First-principles data

Within HSE06 ΔSCF on r2SCAN geometries, an O atom (of a hydroxyl; neighbours In at 2.12 Å (which has 4 O), In at 2.41 Å (6 O), In at 2.58 Å (5 O); H at 1.006 Å; 1.01 Å from the defect) at an O vacancy holding two H (charge +2; as one H on metal and a hydroxyl; the missing O was bonded to 2 Ga and 1 Zn; nearest metals Ga at 1.9 Å, Ga at 1.9 Å, Zn at 2.6 Å, In at 3.6 Å and Ga at 3.8 Å) in low-density a-InGaZnO<sub>4</sub> model with ρ = 5.24 g·cm⁻³ (remark: a learned potential made the glass; without the cell's charged background, about 0.2 eV higher per unit of positive charge) is found to have a core-level O 1s binding-energy shift (relative to its element's mean in the defect-free film) of 1.01 eV.